Within r2SCAN+D4, the (0001) surface plane of Ag2Li4Te3 (#164) is found to have a surface energy of 0.4 J/m^2.

The (001) surface of SeO2 (P41212) was studied in r2SCAN+rVV10 (remark: perhaps lowered by a distortion), where its surface energy equals 0.4 J/m^2.

The (1 0 0) surface plane of ZnCdSbAs (#19) was studied in r2SCAN, where its surface energy equals 0.5 J/m^2.

The (10-10) surface of CaV2O6 (P-3) was studied in r2SCAN, where its surface energy equals 0.5 J/m^2.

Within r2SCAN, the (1 1 0) surface plane of Hf2YSrN4 (#74) is found to have a surface energy of 1.0 J/m^2.

The (1 1 1) surface plane of OsRuNbEr (#216) was studied in r2SCAN, where its surface energy equals 2.4 J/m^2.

The (4 1 1) surface plane of GaIn2Mg5 (#140) was studied in LDA, where its surface energy equals 0.7 J/m^2.

The (20-23) surface plane of Pt2PdTe3 (#194) was studied in r2SCAN+rVV10 (remark: perhaps lowered by a distortion), where its surface energy equals 0.7 J/m^2.

The (1 0 1) surface plane of CoNa2F4 (#55) was studied in r2SCAN, where its surface energy equals 0.6 J/m^2.

The (110) surface of CuAlS2 (P-42c) was studied in r2SCAN, where its surface energy equals 0.6 J/m^2.

Within r2SCAN, the (0001) surface of Er3Ru4Al12 (P63/mmc) is found to have a surface energy of 1.8 J/m^2.

Within r2SCAN, the (102) surface of TiVC2 (Pmmn) is found to have a surface energy of 1.5 J/m^2.